Calculated properties

DFT-HSE06 run on tetragonal FeTaO4 (iron(III) tantalate) (I-4m2, No. 119), biaxially strained by -3.6% in the (001) plane, cell otherwise fixed (remark: doubtful: the result may have an error that comes from the set-up or the analysis) finished: largest spin moment on one atom = 4.057 μB [observed: unstrained FeTaO4 (P42/mnm): ordered moment = 2.96 μB (for Fe, 77 K)]
rVV10 run on hexagonal GdHBr2 (P63/mmc, No. 194), same cell size and shape as ErHBr2 finished: largest spin moment on one atom = 6.763 μB
HLE16 run on AgNi2AlO4 (I-42m) finished: largest spin moment on one atom = 1.432 μB
DFT-HSE06 run on BeCuF4 (P21/c) finished: largest spin moment on one atom = 0.846 μB
LDA+U run on trigonal Pb2NiF6 (P-3, No. 147) finished: largest spin moment on one atom = 1.799 μB
TASK run on trigonal BaNiZnBr6 (P312, No. 149) finished: largest spin moment on one atom = 1.585 μB
DFT (LDA) run on rhombohedral NiGeF6 (R-3, No. 148) finished: largest spin moment on one atom = 1.688 μB
rev-vdW-DF2 run on orthorhombic Ag2FeSnS4 (Fmm2, No. 42) finished: largest spin moment on one atom = 3.014 μB
DFT (LDA) run on MnZn3Te4 (P-42m), -1.6% biaxial strain in the (110) plane finished: largest spin moment on one atom = 4.635 μB
r²SCAN+rVV10 run on rhombohedral BaSrLaRuO6 (R3, No. 146), -1.5% [11-20] uniaxial strain (remark: not the ground state) finished: largest spin moment on one atom = 1.801 μB
PBEsol+SOC run on tetragonal LaCeY6Ag4 (I4/mmm, No. 139) finished: largest spin moment on one atom = 0.557 μB, largest orbital moment on one atom, in size = 0.318 μB, energy of mixing from LaY3Ag2 and CeY3Ag2 in the P4/mmm structure = 7.474 meV/atom
rVV10 run on triclinic MoN2F4 (P-1, No. 2) finished: largest spin moment on one atom = 1.197 μB